Computed values

According to DFT (PBEsol), LiNbO3-type zinc metagermanate has a lattice constant a of 5.035 Å and a lattice constant c of 13.09 Å.

According to DFT (PBEsol), Ge2BiSbTe5 [P1, No. 1] has a lattice constant a of 7.384 Å, a lattice constant b of 7.469 Å and a lattice constant c of 11.29 Å.